When a pair made of a substitutional Lu impurity at the Hf site and a substitutional Zr impurity at the Hf site (LuHf–ZrHf) in monoclinic HfO₂ (charge +1, spin 1, about C1 symmetry, nucleus: O with 2 Hf at 2.12 to 2.13 Å, 1 Zr at 2.17 Å and 1 O at 2.34 Å, 5.04 Å from the atom with the most spin) is calculated with r2SCAN on HSE06 geometries, the oxygen-17 quadrupole coupling constant (QCC) is -6.66 MHz and the N↑ − N↓ in the atom's Voronoi cell is 0.413 electrons.